{"compound": "alpha-Al2O3", "space_group": "R-3c", "system": "C on O's site, charge +1, spin 1/2, about C1 symmetry, nucleus: Al with 6 O at 1.83 to 1.97 Å, 2.92 Å from the atom with the most spin", "method": "HSE06", "remark": "this charge is never the stable one; the isotropic part lacks core polarization", "aluminum-27 A-tensor principal value closest to zero [MHz]": 13.7, "intermediate-magnitude principal value of the ²⁷Al hyperfine tensor [MHz]": 14.5, "largest-magnitude principal value of the ²⁷Al hyperfine tensor [MHz]": 18.8}